Computed values

According to DFT-LDA, a neutral vacant tin site (Va_Sn) (site 1 of 4) in a sheet of ordered Mg₀.₅Zn₀.₅Sn₂O₃ (36-atom supercell, referenced to the pure elements) (remark: doubtful: it includes the strain energy of another functional's geometry) has a formation energy of 3.7 eV. According to SevenNet-l3i5 (machine-learned potential), a neutral vacant silicon site (Va_Si) (site 6 of 11) in C₃Si₁₁ in Cm (42-atom supercell, C-rich conditions) (remark: doubtful: a label or description may not fit the structure that was computed) has a formation energy of 0.6 eV. According to MACE-MPA-0 (machine-learned potential), a neutral vacant antimony site (Va_Sb) in FePd₅Sb in P4/mmm (28-atom supercell, referenced to the pure elements) has a formation energy of 2.8 eV. According to DFT-LDA, neutral potassium on the cesium site (K_Cs) (site 3 of 3) in ordered Cs₁.₅K₀.₅AgSb in Pm (32-atom supercell, referenced to the pure elements) (remark: doubtful: it includes the strain energy of another functional's geometry) has a formation energy of 0.3 eV. According to DFT-LDA, a neutral W vacancy in NbW2MoB4 in Amm2 (24-atom cell, from the pure elements) (remark: doubtful: it includes the strain energy of another functional's geometry) has a formation energy of 2.7 eV. At the PET-OMAD-S (machine-learned potential) level, a neutral vacant iridium site (Va_Ir) in Al₅AuIrLa in Imm2 (32-atom supercell, referenced to the pure elements) shows a formation energy of 2.8 eV. According to GGA-PBEsol, neutral gallium on the yttrium site (Ga_Y) in Ga₇PdY₂ in P-4m2 (30-atom supercell, referenced to the pure elements) (remark: doubtful: the cell's symmetry or starting geometry may have kept it from a lower structure) has a formation energy of 2.7 eV. At the HSE06 hybrid DFT level, a neutral P vacancy (next to 3 B and 1 Ga) in Ga2BP3 in P3m1 (24-atom cell, from the pure elements) (remark: doubtful: it includes the strain energy of another functional's geometry) shows a formation energy of 2.5 eV. According to vdW-DF, a neutral As-on-P antisite (site 2 of 2) in In3PAsSb in Pmm2 (24-atom cell, from the pure elements) (remark: doubtful: it includes the strain energy of another functional's geometry) has a formation energy of 0.1 eV. According to PET-OMat-S (machine-learned potential), a neutral In interstitial in Zr6RuIn in R-3 (32-atom cell, from the pure elements) has a formation energy of 1.5 eV. According to vdW-DF2, neutral selenium on the sulfur site (Se_S) (site 3 of 3) in ordered PtS₀.₆Se₁.₂Te₀.₂ in P3m1 (45-atom supercell, referenced to the pure elements) (remark: doubtful: it includes the strain energy of another functional's geometry) has a formation energy of 0.3 eV. At the PET-OMAD-S (machine-learned potential) level, a neutral vacant scandium site (Va_Sc) (11-fold site) in Rh₂RuSc₄Sn in R-3m (32-atom supercell, referenced to the pure elements) shows a formation energy of 2.0 eV. At the r2SCAN+rVV10 level, a neutral Co interstitial in BaOsCoO6 in P312 (27-atom cell, from the pure elements) shows a formation energy of -0.9 eV. At the SevenNet-l3i5 (machine-learned potential) level, a neutral As-on-Mn antisite in LiMnAs in P4/nmm (24-atom cell, from the pure elements) shows a formation energy of 1.2 eV. At the MACE-MPA-0 (machine-learned potential) level, neutral cobalt on the iron site (Co_Fe) in CoFeHfSi₂ in I-4m2 (25-atom supercell, referenced to the pure elements) shows a formation energy of -0.3 eV. At the PET-OMAD-S (machine-learned potential) level, a neutral Ba vacancy in Ba2Au4In3Sb in P-4m2 (30-atom cell, from the pure elements) shows a formation energy of 3.2 eV.